formula & space group & system & functional & remark & specific surface energy [J m⁻²] \\
\hline
Nb2VWC3(11-20) surface & R3m & d_slab = 4.6 Å & HSE & doubtful: it includes the strain energy of another functional's geometry & 3.08 \\
BaLaPd2P2(11-20) surface & P-3m1 & d_slab = 4.2 Å & MACE-MPA-0 (machine-learned potential) & - & 1.02 \\
Ti6CoCu5(0 0 1) surface & C2/m & d_slab = 6.3 Å & MACE-MPA-0 (machine-learned potential) & - & 1.63 \\
CaCo2BP(1 0 0) surface & I4mm & d_slab = 5.4 Å & DFT-LDA & doubtful: it includes the strain energy of another functional's geometry & 2.18 \\
RbMgIrCl6(11-20) surface & P312 & d_slab = 12.5 Å & DFT-LDA & doubtful: it includes the strain energy of another functional's geometry & 0.49 \\
Nb4W3Mo2 & P-3m1 & (10-10) surface, 3.9 Å film & SevenNet-l3i5 (machine-learned potential) & - & 2.74 \\
Zr3NbGa2C2 & P3m1 & (11-20) surface, 6.5 Å film & HSE & doubtful: it includes the strain energy of another functional's geometry & 2.19 \\
half-Heusler CePtBi(1 1 0) surface & - & d_slab = 9.6 Å & MS1 & - & 1.05 \\
LiTl2GaF6(11-20) surface & P-3m1 & d_slab = 5.9 Å & r2SCAN+SOC & doubtful: it includes the strain energy of another functional's geometry & 0.11 \\
iridium diboride(1 0 0) surface & Pmmn & d_slab = 7.8 Å & GGA-PBEsol & - & 2.14 \\
La3AuAg3(1 0 0) surface & Imm2 & d_slab = 7.4 Å & r²SCAN & - & 0.90 \\
Ag7Cu2(0001) surface & R-3 & d_slab = 13.6 Å & HISS & doubtful: it includes the strain energy of another functional's geometry & 0.79 \\